rhombohedral UCaO$_{4}$ / r²SCAN+rVV10 / D$_{calc}$: 7.52 g/cm³ / energy above the convex hull of competing phases: -144 meV per atom / cohesive energy of the solid: 6.79 eV per atom [measured: density = 7.45 g/cm³]
PdZrSi (#62) / DFT (r2SCAN) / D$_{calc}$: 7.61 g/cm³ / energy above the convex hull of competing phases: -110 meV per atom / cohesive energy of the solid: 5.86 eV per atom / total DOS at the Fermi energy: 0.07 per eV per atom
Cu$_{4}$NaS$_{3}$ (#63) / DFT (PBE) / D$_{calc}$: 4.43 g/cm³ / energy above the convex hull of competing phases: 46 meV per atom / cohesive energy of the solid: 3.38 eV per atom / total DOS at the Fermi energy: 0.32 per eV per atom
delta-MoN (P63mc) / DFT (r2SCAN) / D$_{calc}$: 9.09 g/cm³ / cohesive energy of the solid: 5.72 eV per atom / total DOS at the Fermi energy: 0.34 per eV per atom [measured: MoN (hexagonal): density = 9.2 g/cm³ (298 K)]
PbCs$_{2}$F$_{6}$ (#225) / DFT (r2SCAN) / D$_{calc}$: 4.94 g/cm³ / energy above the convex hull of competing phases: 30 meV per atom / cohesive energy of the solid: 3.68 eV per atom
AlInCa (#186) / DFT (r2SCAN) / D$_{calc}$: 4.09 g/cm³ / energy above the convex hull of competing phases: 21 meV per atom / cohesive energy of the solid: 3.15 eV per atom / total DOS at the Fermi energy: 0.12 per eV per atom
ZrIBr (#164) / r²SCAN+rVV10 / D$_{calc}$: 5.93 g/cm³ / energy above the convex hull of competing phases: 38 meV per atom / cohesive energy of the solid: 4.22 eV per atom
Ba2RhH4 (I4/mmm) / r²SCAN+rVV10 / D$_{calc}$: 5.03 g/cm³ / energy above the convex hull of competing phases: 76 meV per atom / cohesive energy of the solid: 3.36 eV per atom / total DOS at the Fermi energy: 0.30 per eV per atom
α-LiNH2 (I-4) / DFT (r2SCAN) / D$_{calc}$: 1.22 g/cm³ / energy above the convex hull of competing phases: -83 meV per atom / cohesive energy of the solid: 3.32 eV per atom [measured: density = 1.18 g/cm³ (tetragonal)]
beta-PbO (Pbcm) / r²SCAN+rVV10 / D$_{calc}$: 9.64 g/cm³ / energy above the convex hull of competing phases: -193 meV per atom / cohesive energy of the solid: 4.24 eV per atom [measured: density = 9.6 g/cm³ (β, orthorhombic (massicot)), cohesive energy = 3.4134 eV per atom (yellow, 0 K)]
GaZr2AsTe2 (P-4m2) / DFT (r2SCAN) / D$_{calc}$: 6.80 g/cm³ / energy above the convex hull of competing phases: 39 meV per atom / cohesive energy of the solid: 4.57 eV per atom / total DOS at the Fermi energy: 0.15 per eV per atom
Mg$_{2}$BaLi$_{2}$Ge$_{2}$ (#166) / DFT (r2SCAN) / D$_{calc}$: 3.59 g/cm³ / energy above the convex hull of competing phases: -15 meV per atom / cohesive energy of the solid: 2.85 eV per atom / total DOS at the Fermi energy: 0.05 per eV per atom
Cr$_{2}$Li$_{9}$F$_{15}$ (#12) / r²SCAN+U / D$_{calc}$: 3.07 g/cm³ / energy above the convex hull of competing phases: 31 meV per atom
KBO2 (Fd-3m) / DFT (r2SCAN) / D$_{calc}$: 3.36 g/cm³ [measured: KBO2 (R-3c): density = 2.3 g/cm³ (298 K)]
CdCuCl$_{3}$ (#167) / r²SCAN+rVV10 / D$_{calc}$: 4.24 g/cm³ / cohesive energy of the solid: 2.95 eV per atom
AcOF (#166) / DFT (r2SCAN) / D$_{calc}$: 8.17 g/cm³ / energy above the convex hull of competing phases: -59 meV per atom / cohesive energy of the solid: 6.55 eV per atom [measured: AcOF (Fm-3m): density = 8.28 g/cm³ (298 K)]
SnZrO$_{3}$ (#148) / r²SCAN+rVV10 / D$_{calc}$: 4.97 g/cm³ / cohesive energy of the solid: 6.30 eV per atom
BaNb2O6 (Pbam) / DFT (r2SCAN) / D$_{calc}$: 5.56 g/cm³ / energy above the convex hull of competing phases: -51 meV per atom [measured: BaNb2O6 (orthorhombic): density = 5.44 g/cm³ (298 K)]
AlRe$_{3}$Nb$_{3}$Si$_{2}$ (#189) / DFT (PBE) / D$_{calc}$: 11.12 g/cm³ / energy above the convex hull of competing phases: 60 meV per atom / cohesive energy of the solid: 6.75 eV per atom / total DOS at the Fermi energy: 0.74 per eV per atom
Li2Sc3O5 (C2/m) / DFT (PBEsol) / D$_{calc}$: 3.81 g/cm³ / total DOS at the Fermi energy: 0.21 per eV per atom
HfNaS$_{2}$ (#166) / r²SCAN+rVV10 / D$_{calc}$: 5.78 g/cm³ / energy above the convex hull of competing phases: 37 meV per atom / cohesive energy of the solid: 5.19 eV per atom / total DOS at the Fermi energy: 0.31 per eV per atom
Zn$_{2}$Cu$_{3}$Li (#164) / DFT (r2SCAN) / D$_{calc}$: 7.41 g/cm³ / energy above the convex hull of competing phases: 25 meV per atom / cohesive energy of the solid: 2.79 eV per atom / total DOS at the Fermi energy: 0.27 per eV per atom
Cs2AgYCl6 (Fm-3m) / vdW-DF-cx / D$_{calc}$: 3.75 g/cm³
BiPb$_{2}$O$_{2}$ (#14) / rev-vdW-DF2 / D$_{calc}$: 8.67 g/cm³ / energy above the convex hull of competing phases: 31 meV per atom
Tl$_{2}$PoO$_{3}$ (#62) / r²SCAN+rVV10 / D$_{calc}$: 9.16 g/cm³ / energy above the convex hull of competing phases: 24 meV per atom / cohesive energy of the solid: 3.52 eV per atom
Cs$_{2}$TeI$_{2}$Cl$_{4}$ (#2) / r²SCAN+rVV10 / D$_{calc}$: 4.00 g/cm³ / cohesive energy of the solid: 2.70 eV per atom
In$_{2}$Si$_{3}$B$_{2}$O$_{10}$ (#43) / DFT (r2SCAN) / D$_{calc}$: 3.49 g/cm³ / energy above the convex hull of competing phases: 74 meV per atom / cohesive energy of the solid: 5.98 eV per atom
CuLi$_{3}$S$_{2}$ (#72) / r²SCAN+D4 / D$_{calc}$: 2.60 g/cm³ / energy above the convex hull of competing phases: 18 meV per atom
ZnLaSbO (#129) / r²SCAN+rVV10 / D$_{calc}$: 6.73 g/cm³ / cohesive energy of the solid: 4.85 eV per atom
NaReO4 (I41/a) / r²SCAN+rVV10 / D$_{calc}$: 5.68 g/cm³ / energy above the convex hull of competing phases: -191 meV per atom / cohesive energy of the solid: 5.42 eV per atom [measured: density = 5.39 g/cm³ (298 K)]
Ga$_{5}$Zn$_{6}$Ca$_{3}$ (#12) / DFT (r2SCAN) / D$_{calc}$: 5.38 g/cm³ / energy above the convex hull of competing phases: 80 meV per atom / cohesive energy of the solid: 2.42 eV per atom / total DOS at the Fermi energy: 0.35 per eV per atom
Pa3Co2Ge3 (Cmcm) / DFT (r2SCAN) / D$_{calc}$: 11.48 g/cm³ / cohesive energy of the solid: 5.52 eV per atom